{"formula": "gaseous AlH3(NMe3)⁺", "case": "doublet, cation of: trihydrido(trimethylamine)aluminium", "xc": "ωB97X-D3(BJ)", "highest Hirshfeld spin population on one lone H on the central Al": 0.32, "Hirshfeld spin population on the trimethylamine ligand": 0.03}